| compound | symmetry | theory | result |
|---|---|---|---|
| Ba₃Pd₃Al | Cmcm | DFT-r2SCAN | unscreened Drude ħω_p 2.17 eV; unscreened plasma energy (minimum over polarisation directions) 1.44 eV; first (lowest) plasmon energy 7.03 eV; negative of the ratio of the real to the imaginary part of the permittivity at 633 nm 0.22; absorptance averaged over the solar spectrum in the opaque limit 45 %; visible light transmittance of a 10 nm film 41 % |
| BaSr₅S₆ | C2/m | r2SCAN+rVV10 | stiffness coefficient c11 95.4 GPa; stiffness coefficient c12 27.1 GPa; stiffness coefficient c13 35.8 GPa; stiffness coefficient c22 95.3 GPa; stiffness coefficient c23 35.7 GPa; stiffness coefficient c33 86.5 GPa |
| C₁₃H₁₁BrF₃NO₄ | P1̄ | r2SCAN+rVV10 shifted to the HSE06 gap | threshold energy for direct absorption of 1 per micrometer 4.31 eV; computed onset energy in excess of the band gap E_g 0.00 eV; threshold energy for direct absorption of 10 per micrometer 4.35 eV; linear absorption coefficient (direct transitions, 589 nm) 0.00 per μm; ideal solar cell efficiency for a 0.5 μm thick absorber with direct absorption only 0.0 % |
| AgAu₁₄Bi | P4/mmm | DFT-r2SCAN | unscreened Drude ħω_p 5.75 eV; unscreened plasma energy (minimum over polarisation directions) 5.39 eV; negative of the ratio of the real to the imaginary part of the permittivity at 633 nm 1.6; absorptance averaged over the solar spectrum in the opaque limit 25 %; visible light transmittance of a 10 nm film 40 %; hyperbolic spectral bandwidth Δ(ħω) 0.00 eV |
| KNa₄SbO₅ | C2/m | DFT-r2SCAN | average Bader volume of K 21.9 Å^3; average Bader volume of Na 8.9 Å^3; average Bader volume of Sb 9.9 Å^3; average Bader volume of O 18.1 Å^3 |
| LaRh₂GaSi | I4mm | DFT-r2SCAN | unscreened Drude ħω_p 4.36 eV; unscreened plasma energy (minimum over polarisation directions) 3.42 eV; first (lowest) plasmon energy 14.28 eV; absorptance averaged over the solar spectrum in the opaque limit 45 %; visible light transmittance of a 10 nm film 31 %; hyperbolic spectral bandwidth Δ(ħω) 0.00 eV |
| SrIrSb | Pnma | DFT-r2SCAN | absorption cross section per unit volume of a small sphere in water from 400 to 700 nm 23 μm²/μm³; absorption cross section per unit volume of a small sphere in water from 700 to 1350 nm 7.8 μm²/μm³ |
| La12Ni6O25 | C222 | r2SCAN+U | stiffness coefficient c44 77.2 GPa; stiffness coefficient c55 100 GPa; stiffness coefficient c66 77.3 GPa |
| Sr2Pd6BiSb | C2/m | DFT-r2SCAN | atomic volume 23.1 Å^3/atom |
| CsLiOsH₆ | Cm | r2SCAN shifted to the HSE06 gap | index of refraction for 589 nm light polarized perpendicular to the bc-plane 1.91; refractive index along the c axis at 589 nm 1.95; refractive index at 589 nm for light polarized along b 2.23 |
| RbYCoCl₆ | C2 | r2SCAN+U+rVV10 | magnetization 0.13 T |
| CaLa₂VO₆ | P2₁/c | r2SCAN+U | La 5d orbital occupancy per atom 1.2; occupied La 5d band center relative to the valence band maximum -3.73 eV; La 4f orbital occupancy per atom 0.2; occupied La 4f band center relative to the valence band maximum -2.83 eV; V 3d orbital occupancy per atom 2.9; occupied V 3d band center relative to the valence band maximum -3.55 eV |